First-principles data

formula; space group; case; theory; remark; vacuum work function [eV]
CuAlTe2; -; neutral Al vacancy in a sheet, 36-atom cell; r2SCAN+D3(BJ); -; 4.89
Hf3Al2; -; (100) film, about 11 Å thick; DFT-PBEsol; -; 3.82
CaMgPd; -; (100) thin film, about 14 Å thick, with tin in place of the outermost magnesium; DFT-HSE06; -; 4.00
WIr₈; I4/mmm; (001)-oriented surface, thickness t = 3.8 Å; HISS; -; 5.76
Ag₈Ge; -; (100) thin film, ~9 Å thick; DFT-PBEsol; -; 4.39
Ta₆Nb; R3̄; (101̄0)-oriented surface, thickness t = 10.6 Å; DFT-PBEsol; -; 4.45
Sc₂ZnAl; P4/mmm; (110)-oriented surface, thickness t = 9.3 Å; WC; -; 3.77
MgZrPtPd; F4̄3m; (110)-oriented surface, thickness t = 13.7 Å; r2SCAN+D3(BJ)+SOC; -; 3.96
Ba2Cd; I4/mmm; (110) surface, 14.8 Å film; PBEsol+SOC; -; 2.58
Zr3Ta2C5; -; (100) film, about 14 Å thick ({211} on the underlying cubic axes), with Mo for the outermost Ta; DFT-PBEsol; -; 4.73
AuBi; -; (001) thin film, about 12 Å thick, with palladium in place of the outermost gold; DFT-PBEsol; -; 4.39
MgLaSc₂Pd₄; R3̄m; (112̄0)-oriented surface, thickness t = 11.4 Å; HSE03; -; 3.55
HfCu₂; P6/mmm; (101̄1)-oriented surface, thickness t = 11.2 Å; DFT-r2SCAN; -; 4.25
ZrIrCoZn; F4̄3m; (110)-oriented surface, thickness t = 8.7 Å; DFT-PBEsol; -; 4.31
ZrAuGa; F-43m; (110) surface, 13.2 Å film; DFT-r2SCAN; -; 3.96
MgCu5; C2/m; (100) surface, 11.6 Å film; DFT-HSE06; -; 4.15
WFe₅Al₄; P4/mmm; (101)-oriented surface, thickness t = 11.3 Å; DFT-PBEsol; -; 4.23
Pt2PdSn6; P-3m1; (10-10) surface, 3.9 Å film; DFT-HSE06; -; 4.55
NbPd₄; I4/m; (100)-oriented surface, thickness t = 6.2 Å; DFT-PBEsol; -; 4.61
LaRu; P6₃/mmc; (112̄0)-oriented surface, thickness t = 9.7 Å; DFT (LDA); -; 3.05
Ag₂Cu₃In; Cm; (010)-oriented surface, thickness t = 6.1 Å; DFT-HSE06; -; 4.15
AgInSn₂; P4/mmm; (110)-oriented surface, thickness t = 11.7 Å; DFT-PBEsol; -; 4.18
LuCu₂Si₂; I4/mmm; (100)-oriented surface, thickness t = 3.9 Å; r2SCAN+SOC; -; 4.16
Co₃AuSn₂; -; (101̄0) thin film, thickness t ≈ 11 Å (ordered-cell indices), Bi substitution at the outermost Sn sites; DFT-r2SCAN; doubtful; 3.98
ZrCuGa; P6̄m2; (112̄0)-oriented surface, thickness t = 10.4 Å; r2SCAN+D3(BJ)-ATM; -; 4.31
Ni₂Cu; C2/c; (010)-oriented surface, thickness t = 8.6 Å; DFT-r2SCAN; doubtful; 4.83
Hf₂RuZn; P4/mmm; (110)-oriented surface, thickness t = 13.6 Å; DFT-r2SCAN; -; 4.31
Mg4MnPd5; P4/mmm; (110) surface, 4.3 Å film; r2SCAN+rVV10; not the ground state; 4.03
SrCa2Zn2Ga2; R-3m; (11-20) surface, 6.7 Å film; DFT-HSE06; -; 3.18
FePtNi; -; (100) thin film, thickness ≈ 8 Å, indices referred to the ordered cell; DFT-PBEsol; -; 5.14
BaMg₃La₂; P4/mmm; (101)-oriented surface, thickness t = 11.4 Å; DFT-HSE06; -; 2.83
VCr₂; Cmcm; (010)-oriented surface, thickness t = 12.2 Å; DFT-PBEsol; -; 4.89